DFT results

| formula | case | theory | remark | C_Q (e²qQ/h) of ¹⁷O [MHz] |
|---|---|---|---|---|
| a-InGaZnO4 | O atom (bonded to 1 Ga and 2 Zn; 2.55 Å from the defect) at interstitial H (charge -1; as H on metal; nearest metals In at 1.9 Å, Ga at 2.0 Å, Zn at 2.6 Å, Ga at 3.1 Å and Zn at 3.4 Å) | LAK on r2SCAN geometries | such values missed their lab check; a learned potential made the glass; usually not the lowest form at this charge | 2.51 |